transition-state theory on rev-vdW-DF2//r2SCAN+rVV10 predicts that tetrakis(dimethylamido)hafnium adsorbed on a full inhibitor layer of 1,3-diisopropylimidazol-2-ylidene (bound by IiPr → C9H15N2* + ½ H2; 1.3 per nm²) on W (110), bare (cell footprint 1.48 nm², gas pressure set to 10 Pa) (remark: not checked against measurements; the reference layer relaxed to a lower form; with estimated vibrations) has a log10 θ_eq of the intact molecule at 250 °C, neglecting reactions of -7.2. transition-state theory on HSE06-D3(BJ)//r2SCAN+rVV10 gives Hf(NO3)4 adsorbed on a full inhibitor layer of acetylacetone (enol) (bound by Hacac + NH2* → C5H7O2* + NH3; 3.4 per nm²) on amorphous Si3N4 with 4.3×10¹⁴ cm⁻² NH2 and 4.3×10¹⁴ cm⁻² NH (cell footprint 1.16 nm², gas pressure set to 10 Pa) (remark: not checked against measurements; one patch of a glass that a learned potential made; the slab has a lower form; with estimated vibrations) a log10 θ_eq of the intact molecule at 250 °C, neglecting reactions of -2.8. transition-state theory on ωB97M-V//r2SCAN+rVV10 predicts that MoO2Cl2 adsorbed on a full inhibitor layer of (diethylamino)trimethylsilane (bound by SiMe3(NEt2) + H* → SiC3H9* + C4H11N; 2.7 per nm²), less one molecule per cell, on a-Al2O3 with a surface OH coverage of 7.2 per nm² (cell footprint 1.11 nm², gas pressure set to 10 Pa) (remark: not checked against measurements; one patch of a glass that a learned potential made; the slab has a lower form; with estimated vibrations) has a log10 θ_eq of the intact molecule at 400 °C, neglecting reactions of -4.3. transition-state theory on r2SCAN+rVV10 gives tricarbonyl(cycloheptatriene)molybdenum adsorbed on a full inhibitor layer of butylphosphonic acid (bound by BuPO3H2 → PC4H10O3* + ½ H2; 5.9 per nm²) on Mo (110), bare (cell footprint 1.54 nm², gas pressure set to 10 Pa) (remark: not checked against measurements; with estimated vibrations) a log10 θ_eq of the intact molecule at 250 °C, neglecting reactions of -10.1. transition-state theory on r2SCAN+rVV10 gives HfCl4 adsorbed on a full inhibitor layer of pivalic acid (bound by tBuCOOH → C5H9O2* + ½ H2; 3.4 per nm²), less one molecule per cell, on Cu (111), bare (cell footprint 1.48 nm², gas pressure set to 10 Pa) (remark: not checked against measurements; the inhibitors move aside, over an unknown barrier; with estimated vibrations) a log10 θ_eq of the intact molecule at 250 °C, neglecting reactions of 0.0. transition-state theory on rev-vdW-DF2//r2SCAN+rVV10 gives tetrakis(dimethylamido)titanium adsorbed on a full inhibitor layer of acetic acid (bound by AcOH → C2H3O2* + ½ H2; 7.6 per nm²), less one molecule per cell, on bare Ru(0001) (1.57 nm² cell, gas at 10 Pa) (remark: not checked against measurements; with estimated vibrations) a log10 θ_eq of the intact molecule at 250 °C, neglecting reactions of -11.0. transition-state theory on HSE06-D3(BJ)//r2SCAN+rVV10 predicts that RuO4 adsorbed on a full inhibitor layer of HCOOH (bound by HCOOH + OH* → CHO2* + H2O; 4.1 per nm²) on a-SiO2 with a surface OH coverage of 4.1 per nm² (cell footprint 1.45 nm², gas pressure set to 10 Pa) (remark: not checked against measurements; one patch of a glass that a learned potential made; the slab has a lower form; with estimated vibrations) has a log10 θ_eq of the intact molecule at 250 °C, neglecting reactions of -5.5. transition-state theory on rev-vdW-DF2//r2SCAN+rVV10 gives HfCl4 adsorbed on a full inhibitor layer of butanethiol (bound by BuSH → C4H9S* + H*; 4.4 per nm²), less one molecule per cell, on unpassivated (010)-oriented NiSi (Pnma axes, with b the smallest lattice constant) (cell footprint 1.13 nm², gas pressure set to 10 Pa) (remark: not checked against measurements; the reference layer relaxed to a lower form; the slab has a lower form; with estimated vibrations) a log10 θ_eq of the intact molecule at 250 °C, neglecting reactions of -3.5. transition-state theory on ωB97M-V//r2SCAN+rVV10 predicts that (cyclopentadienyl)tris(dimethylamido)hafnium adsorbed on a full inhibitor layer of isopropanol (bound by iPrOH + OH* → C3H7O* + H2O; 5.0 per nm²), less one molecule per cell, on amorphous HfO2 with 6.7 OH per nm² (1.19 nm² cell, gas at 10 Pa) (remark: not checked against measurements; one patch of a glass that a learned potential made; with estimated vibrations) has a log10 θ_eq of the intact molecule at 250 °C, neglecting reactions of -8.3. transition-state theory on optB88-vdW//r2SCAN+rVV10 gives tetrakis(dimethylamido)zirconium adsorbed on hydroxylated ZrO2(-111) in the monoclinic phase, with 4.5 bridging OH/nm² (cell footprint 1.33 nm², gas pressure set to 10 Pa) (remark: not checked against measurements; includes a rearrangement of the surface) a log10 θ_eq of the intact molecule at 250 °C, neglecting reactions of 0.0. transition-state theory on r2SCAN+rVV10 gives butanethiol adsorbed on OH/H-terminated Si(100)-(2×1) (one of each per dimer, all OH on the same side of the dimer row) (cell footprint 1.18 nm², gas pressure set to 10 Pa) (remark: not checked against measurements) a log10 θ_eq of the intact molecule at 250 °C, neglecting reactions of -8.2. transition-state theory on r2SCAN+rVV10 predicts that butanal adsorbed on clean TiN(100) surface (cell footprint 1.16 nm², gas pressure set to 10 Pa) (remark: not checked against measurements) has a log10 θ_eq of the intact molecule at 250 °C, neglecting reactions of -0.1.